[r²SCAN] WRh3 (Pm-3m): crystallographic density Dx = 14.52 g/cm3, average nearest-neighbor distance = 2.711 Å, cell length a = 3.833 Å, shortest W–X distance (X any atom) = 2.711 Å
[GGA-PBEsol] USn3 (P4/mmm, no. 123): crystallographic density Dx = 10.45 g/cm3, average nearest-neighbor distance = 3.218 Å, cell length a = 4.559 Å, lattice parameter c = 4.541 Å, mean Sn-site bond distance (CN = 12) = 3.220 Å; vs lab value: USn3 (Pm-3m): density = 10 g/cm³ (X-ray diffraction)
[r2SCAN+rVV10] carbon dioxide (Fm-3m, no. 225): crystallographic density Dx = 3.320 g/cm3, average nearest-neighbor distance = 1.926 Å, shortest C–X distance (X any atom) = 1.926 Å; vs lab value: CO2 (solid, Pa-3): density = 1.54 g/cm³ (194.7 K, initial density of shock-experiment sample)
[r2SCAN+D3(BJ)] AuCoCl3 (Cmc2_1, no. 36): crystallographic density Dx = 5.286 g/cm3, average nearest-neighbor distance = 2.279 Å, cell length a = 3.616 Å, cell parameter along the b axis = 20.64 Å, lattice parameter c = 6.098 Å, mean Au-site bond distance (CN = 5) = 2.792 Å
[r²SCAN] W2Ru5Cu (Amm2, no. 38): crystallographic density Dx = 14.07 g/cm3, average nearest-neighbor distance = 2.655 Å, cell length a = 4.321 Å, cell parameter along the b axis = 5.469 Å, lattice parameter c = 9.353 Å, mean Cu-site bond distance (CN = 12) = 2.685 Å
[r²SCAN] trinickel diselenide (Cmcm, no. 63): crystallographic density Dx = 8.068 g/cm3, average nearest-neighbor distance = 2.400 Å, cell length a = 3.428 Å, cell parameter along the b axis = 11.46 Å, lattice parameter c = 6.999 Å, mean first-shell distance ⟨R⟩ for the Se site = 2.468 Å; vs lab value: Ni3Se2 (rhombohedral, R32): density = 7.2 g/cm³ (pycnometer)
[r²SCAN] Zr3Ir2PdAl3 (P-62m, no. 189): crystallographic density Dx = 8.952 g/cm3, average nearest-neighbor distance = 2.666 Å, cell length a = 7.133 Å, lattice parameter c = 3.559 Å, mean Ir-site bond distance (CN = 9) = 2.760 Å
[r²SCAN] Cu3Au-type HfIr3 (remark: doubtful): crystallographic density Dx = 20.47 g/cm3
[HSE] BeCu2GeS4 (I-4, no. 82): crystallographic density Dx = 4.042 g/cm3, average nearest-neighbor distance = 2.178 Å, cell length a = 5.246 Å, lattice parameter c = 10.06 Å, mean Cu-site bond distance (CN = 4) = 2.315 Å
[rev-vdW-DF2] MoSeTe (P1, no. 1): crystallographic density Dx = 7.118 g/cm3, average nearest-neighbor distance = 2.615 Å, cell length a = 6.765 Å, cell parameter along the b axis = 7.021 Å, lattice parameter c = 7.515 Å, mean Mo-site bond distance (CN = 8) = 2.714 Å
[GGA-PBEsol] Pt3Co2 (Cmmm, no. 65): crystallographic density Dx = 17.37 g/cm3, average nearest-neighbor distance = 2.492 Å, cell length a = 3.988 Å, cell parameter along the b axis = 12.58 Å, lattice parameter c = 2.680 Å, mean first-shell distance ⟨R⟩ for the Pt site = 2.730 Å
[GGA-PBEsol] Rb2GeBr4 (I4/mmm): crystallographic density Dx = 3.718 g/cm3, average nearest-neighbor distance = 2.918 Å, cell length a = 5.442 Å, lattice parameter c = 16.98 Å, mean Rb-site bond distance (CN = 9) = 3.695 Å
[HSE] BaAl2B2O7 (Cmcm): crystallographic density Dx = 3.755 g/cm3, average nearest-neighbor distance = 1.609 Å, cell length a = 11.75 Å, cell parameter along the b axis = 8.624 Å, lattice parameter c = 5.674 Å, mean Al-site bond distance (CN = 4) = 1.768 Å
[HSE] Lu2Si2S7 (C2/m, no. 12): crystallographic density Dx = 4.015 g/cm3, average nearest-neighbor distance = 2.211 Å, cell length a = 8.554 Å, cell parameter along the b axis = 10.73 Å, lattice parameter c = 5.814 Å, lattice angle β of the conventional cell = 102.2 degrees
[r²SCAN] Mo3InO9 (P6mm, no. 183): crystallographic density Dx = 4.881 g/cm3, average nearest-neighbor distance = 1.886 Å, cell length a = 7.281 Å, lattice parameter c = 4.051 Å, mean Mo-site bond distance (CN = 6) = 1.958 Å
[GGA-PBEsol] IrCo4Rh2 (R3m, no. 160): crystallographic density Dx = 12.44 g/cm3, average nearest-neighbor distance = 2.486 Å, cell length a = 2.603 Å, lattice parameter c = 43.28 Å, mean Rh-site bond distance (CN = 12) = 2.608 Å
[GGA-PBEsol] Sn2MnTe2F2 (P-4m2, no. 115): crystallographic density Dx = 6.208 g/cm3, average nearest-neighbor distance = 2.560 Å, cell length a = 4.077 Å, lattice parameter c = 9.421 Å, mean Mn-site bond distance (CN = 4) = 2.640 Å
[r²SCAN] Pt3Al (Pm-3m), +1.6% biaxial strain in the (110) plane: crystallographic density Dx = 16.93 g/cm3, average nearest-neighbor distance = 2.717 Å, minimum first-shell coordination distance d_min of Pt = 2.717 Å, maximum first-shell Pt–neighbour separation r_max = 2.795 Å, strain along the (110) plane normal = -1.253 %; vs lab value: unstrained Pt3Al (phase not stated): density = 17.453 g/cm³ (X-ray)
[r²SCAN] CoAlPb (Pnma, no. 62): crystallographic density Dx = 9.274 g/cm3, average nearest-neighbor distance = 2.523 Å, cell length a = 8.211 Å, cell parameter along the b axis = 4.258 Å, lattice parameter c = 6.004 Å, mean Pb-site bond distance (CN = 10) = 2.879 Å
[r2SCAN+rVV10] Ga2Bi2Se5 (P-3m1, no. 164): crystallographic density Dx = 6.985 g/cm3, average nearest-neighbor distance = 2.792 Å, cell length a = 4.048 Å, lattice parameter c = 15.95 Å, mean Ga-site bond distance (CN = 6) = 2.762 Å
[GGA-PBEsol] Hf3Zr2C4N (R3m, no. 160): crystallographic density Dx = 10.55 g/cm3, average nearest-neighbor distance = 2.284 Å, cell length a = 3.265 Å, lattice parameter c = 39.90 Å, mean Zr-site bond distance (CN = 6) = 2.317 Å
[GGA-PBEsol] ZrV3C2N2 (P-6m2): crystallographic density Dx = 6.310 g/cm3, average nearest-neighbor distance = 2.116 Å, cell length a = 2.906 Å, lattice parameter c = 10.65 Å, mean Zr-site bond distance (CN = 6) = 2.263 Å
[GGA-PBEsol] Heusler Co2MnGa (Fm-3m), -0.8% uniaxial strain along [110]: crystallographic density Dx = 9.040 g/cm3, average nearest-neighbor distance = 2.432 Å, minimum first-shell coordination distance d_min of Ga = 2.432 Å, maximum first-shell Ga–neighbour separation r_max = 2.441 Å, mean ε_trans = 0.259 %
[r²SCAN] Ga2Al2N3Sb (R3m, no. 160): crystallographic density Dx = 4.984 g/cm3, average nearest-neighbor distance = 2.009 Å, cell length a = 3.140 Å, lattice parameter c = 41.81 Å, mean N-site bond distance (CN = 4) = 1.925 Å